Simulation summary

We ran GGA-PBE on Cs2PdCl4 in P4/mmm and found that its calculated VBM–CBM gap is 1.65 eV.
We ran PET-MAD-S 1.6 (machine-learned potential) on Si3Ge2Sn in P3m1 (+1% biaxial strain in the (0001) plane) and found that its strain energy is 2.125 meV per atom and its mean biaxial stress (tension positive) is 1.441 GPa.